Computed values

Al₇Co₅Pt₂ (space group P2/m)
functional: HSE06
total magnetic moment per atom: 0.3 Bohr magnetons per atom

NiFeGe (space group P-62m)
functional: HSE12
total magnetic moment per atom: 1.0 Bohr magnetons per atom

TiAu, (100) film, about 14 Å thick, with Cu for the outermost Au
functional: HSE12s
total magnetic moment per atom: 0.8 Bohr magnetons per atom

CoAuCu4Sn6 (space group P-3m1), (10-10) surface, 3.5 Å film
functional: PBEsol
total magnetic moment per atom: 0.1 Bohr magnetons per atom

Cu₃CaSiGe₃O₁₂ (space group R-3)
functional: r2SCAN+rVV10
total magnetic moment per atom: 0.1 Bohr magnetons per atom

Ni₂La₂O₅ (space group C2/c)
functional: N12
total magnetic moment per atom: 0.2 Bohr magnetons per atom

PdFeP (100) surface (space group P4/nmm), 7.2 Å film
functional: r²SCAN
total magnetic moment per atom: 0.8 Bohr magnetons per atom

Cs2RhF4Cl2 (space group I4/mmm), (100) surface, 6.9 Å film
functional: r2SCAN+D3(BJ)-ATM
total magnetic moment per atom: 0.1 Bohr magnetons per atom

MoCr3Rh4 (space group I4/mmm), (100) surface, 7.5 Å film
functional: PBEsol
remark: not the ground state; doubtful: the run may have ended in a false, metastable or unconverged electronic or spin state
total magnetic moment per atom: 0.3 Bohr magnetons per atom

Pt₃Co₄ (space group I4/mmm)
functional: r2SCAN+rVV10
total magnetic moment per atom: 1.2 Bohr magnetons per atom

Mn₂CsFrBr₆ (space group P-6m2)
functional: LDA+U
remark: not the ground state
total magnetic moment per atom: 1.0 Bohr magnetons per atom

Mn₂GeO₄ (manganese orthogermanate), thin (010)-oriented layer, about 14 Å thick
functional: r²SCAN
remark: not the ground state
total magnetic moment per atom: 1.4 Bohr magnetons per atom

VHf₂S₄Te₂ (space group C2/m)
functional: rev-vdW-DF2
total magnetic moment per atom: 0.2 Bohr magnetons per atom

Cs2OsCl5Br (space group I4mm), (100) surface, 7.3 Å film
functional: PBEsol
total magnetic moment per atom: 0.2 Bohr magnetons per atom

Ga₂Mn₂Si (space group P-3m1)
functional: HSEsol
total magnetic moment per atom: 1.1 Bohr magnetons per atom

PtRh₅Cr₆ (space group Immm)
functional: PBEsol
remark: doubtful: the cells may be in different spin or electronic states, so their differences needn't come from the stated change
total magnetic moment per atom: 0.0 Bohr magnetons per atom